According to DFT (r2SCAN), tetragonal CoGa4 in I4/mmm, no. 139 has a volume of 16.7 Å³/atom.